Simulation summary

1. Bi<sub>2</sub>Au<sub>4</sub>Ba (#166), +1% (0001) biaxial strain: PBE mean density of states in a window of roughly ±0.2 eV centred on E<sub>F</sub> 0.344 states/eV per atom, elastic strain energy 1.119 meV/atom, ⟨σ<sub>∥</sub>⟩ (tension positive) 0.651 GPa
2. Al<sub>4</sub>Sb<sub>3</sub>N (#215), keeping the Ga<sub>4</sub>Sb<sub>3</sub>N lattice: LDA mean density of states in a window of roughly ±0.2 eV centred on E<sub>F</sub> 0.376 states/eV per atom